Calculated properties

* gaseous GeH3(OMe), name: methoxygermane: CCSD(T)//ωB97X-D3(BJ) (remark: not checked against measurements; the ion is at best metastable) adiabatic electron affinity EA_ad -0.75 eV, negative-ion vertical detachment energy 1.04 eV
* gaseous Mn(NH2), name: amidomanganese: ωB97M-V//ωB97X-D3(BJ) (remark: not checked against measurements; a ground state's spin is unsure) adiabatic electron affinity EA_ad 1.00 eV
* gaseous (CF3)2C=CH2, name: hexafluoroisobutene: PBE0-D3(BJ)//ωB97X-D3(BJ) (remark: this method's mean absolute error is over its lab check's limit) adiabatic electron affinity EA_ad 0.49 eV
* gaseous BMe(NMe2), name: (dimethylamido)(methyl)boron: PBE0-D3(BJ)//ωB97X-D3(BJ) (remark: not checked against measurements; more diffuse functions might bind the anion more; the ion is at best metastable) adiabatic electron affinity EA_ad -0.25 eV, negative-ion vertical detachment energy -0.04 eV
* gaseous dmp, name: 3-dimethylaminopropyl radical: B2GP-PLYP-D3(BJ)//ωB97X-D3(BJ) adiabatic electron affinity EA_ad -0.06 eV
* gaseous AlMe2(CF3), name: dimethyl(trifluoromethyl)aluminium: ωB97M-V//ωB97X-D3(BJ) (remark: not checked against measurements) adiabatic electron affinity EA_ad 0.53 eV, negative-ion vertical detachment energy 1.40 eV
* gaseous SiCp, name: (cyclopentadienyl)silicon: CCSD(T)//ωB97X-D3(BJ) (remark: not checked against measurements; a ground state's spin is unsure) electron affinity (adiabatic, anion rearranged) 0.76 eV, VDE of the rearranged anion 1.57 eV
* gaseous Sb(NMe2)3, name: tris(dimethylamido)antimony: r2SCAN-D4//ωB97X-D3(BJ) (remark: not checked against measurements; the ion is at best metastable) adiabatic electron affinity EA_ad -0.05 eV, negative-ion vertical detachment energy 0.75 eV
* gaseous Rh(CO)(NO), name: carbonyl(nitrosyl)rhodium: B2GP-PLYP-D3(BJ)//ωB97X-D3(BJ) (remark: not checked against measurements; the double hybrid and the other functionals disagree) adiabatic electron affinity EA_ad 0.42 eV
* gaseous Ti(tBu)Cl2, name: (tert-butyl)dichlorotitanium: ωB97M-V//ωB97X-D3(BJ) (remark: not checked against measurements) electron affinity (adiabatic, anion rearranged) 1.53 eV
* gaseous Fe(CO)3, name: tricarbonyliron: ωB97M-V//ωB97X-D3(BJ) (remark: not checked against measurements; unsure, as CCSD(T) disagrees; a ground state's spin is unsure) adiabatic electron affinity EA_ad 1.36 eV, negative-ion vertical detachment energy 2.00 eV
* gaseous MoF(NH2), name: amidofluoromolybdenum: B2GP-PLYP-D3(BJ)//ωB97X-D3(BJ) (remark: not checked against measurements; a ground state's spin is unsure; spin-contaminated) adiabatic electron affinity EA_ad 0.71 eV, negative-ion vertical detachment energy 0.73 eV
* gaseous Ir(thd), name: (2,2,6,6-tetramethyl-3,5-heptanedionato)iridium: r2SCAN-D4//ωB97X-D3(BJ) (remark: not checked against measurements; a ground state's spin is unsure) adiabatic electron affinity EA_ad 0.79 eV
* gaseous Ru(allyl), name: (allyl)ruthenium: ωB97M-V//ωB97X-D3(BJ) (remark: not checked against measurements; a ground state's spin is unsure; spin-contaminated; lacks the spin-orbit correction) adiabatic electron affinity EA_ad 0.30 eV
* gaseous Cu(OAc)2, name: bis(acetato)copper: ωB97M-V//ωB97X-D3(BJ) (remark: not checked against measurements; the double hybrid and the other functionals disagree) electron affinity (adiabatic, anion rearranged) 2.46 eV, VDE of the rearranged anion 4.04 eV
* gaseous RuClBr3, name: tribromochlororuthenium: ωB97M-V//ωB97X-D3(BJ) (remark: not checked against measurements; a ground state's spin is unsure) adiabatic electron affinity EA_ad 4.10 eV, negative-ion vertical detachment energy 4.77 eV
* gaseous SeOCl2, name: dichlorooxoselenium: B2GP-PLYP-D3(BJ)//ωB97X-D3(BJ) adiabatic electron affinity EA_ad 2.82 eV
* gaseous LuBr, name: lutetium monobromide: CCSD(T)//ωB97X-D3(BJ) (remark: not checked against measurements; includes a large, rough spin-orbit shift; more diffuse functions might bind the anion more) adiabatic electron affinity EA_ad 0.44 eV, negative-ion vertical detachment energy 0.43 eV
* gaseous ZnH(NHtBu), name: (tert-butylamido)hydridozinc: PBE0-D3(BJ)//ωB97X-D3(BJ) (remark: not checked against measurements; the ion is at best metastable) adiabatic electron affinity EA_ad -0.24 eV, negative-ion vertical detachment energy 0.54 eV
* gaseous Co(O)H2, name: dihydridooxocobalt: B2GP-PLYP-D3(BJ)//ωB97X-D3(BJ) (remark: not checked against measurements; spin-contaminated; a species has a lower, rearranged form; a ground state's spin is unsure; the neutral has a lower form) adiabatic electron affinity EA_ad 2.73 eV
* gaseous ZrF4(NH3), name: amminetetrafluorozirconium: ωB97M-V//ωB97X-D3(BJ) (remark: not checked against measurements; the ion is at best metastable; a dipole-bound anion wouldn't show in this basis) adiabatic electron affinity EA_ad -0.09 eV
* gaseous RhCp(NH3), name: ammine(cyclopentadienyl)rhodium: ωB97M-V//ωB97X-D3(BJ) (remark: not checked against measurements; the ion is at best metastable; a dipole-bound anion wouldn't show in this basis) electron affinity (adiabatic, anion rearranged) -0.03 eV
* gaseous SiMe3I, name: iodotrimethylsilane: PBE0-D3(BJ)//ωB97X-D3(BJ) (remark: not checked against measurements; the ion is at best metastable; a dipole-bound anion wouldn't show in this basis) AEA (anion consists of loosely bound fragments) -0.12 eV
* gaseous MnI(CO)5, name: pentacarbonyliodomanganese: r2SCAN-D4//ωB97X-D3(BJ) (remark: not checked against measurements) adiabatic electron affinity EA_ad 1.97 eV
* gaseous MoCp2H2, name: bis(cyclopentadienyl)dihydridomolybdenum: B2GP-PLYP-D3(BJ)//ωB97X-D3(BJ) (remark: not checked against measurements; the ion is at best metastable) adiabatic electron affinity EA_ad -0.70 eV, negative-ion vertical detachment energy 0.54 eV
* gaseous C9H13 (SMILES CC1=C(C)C(C)=C(C)[CH]1): ωB97M-V//ωB97X-D3(BJ) (remark: not checked against measurements) adiabatic electron affinity EA_ad 1.30 eV
* gaseous CF3CHFCF2: ωB97M-V//ωB97X-D3(BJ) (remark: not checked against measurements) electron affinity (adiabatic, anion rearranged) 2.89 eV
* gaseous ZnH(NiPr2), name: (diisopropylamido)hydridozinc: PBE0-D3(BJ)//ωB97X-D3(BJ) (remark: not checked against measurements; the ion is at best metastable) adiabatic electron affinity EA_ad -0.30 eV, negative-ion vertical detachment energy 0.72 eV
* gaseous MoF2(NH2), name: amidodifluoromolybdenum: CCSD(T)//ωB97X-D3(BJ) (remark: not checked against measurements; a ground state's spin is unsure) adiabatic electron affinity EA_ad 0.83 eV, negative-ion vertical detachment energy 0.85 eV
* gaseous SbH2Ph, name: dihydrido(phenyl)antimony: r2SCAN-D4//ωB97X-D3(BJ) (remark: not checked against measurements; the ion is at best metastable) adiabatic electron affinity EA_ad -0.16 eV, negative-ion vertical detachment energy 0.86 eV
* gaseous CF2, name: difluorocarbene: PBE0-D3(BJ)//ωB97X-D3(BJ) (remark: this method's mean absolute error is over its lab check's limit) adiabatic electron affinity EA_ad 0.32 eV
* gaseous HfCl(NMe2)3, name: chlorotris(dimethylamido)hafnium: r2SCAN-D4//ωB97X-D3(BJ) (remark: not checked against measurements; the ion is at best metastable; a dipole-bound anion wouldn't show in this basis) adiabatic electron affinity EA_ad -0.34 eV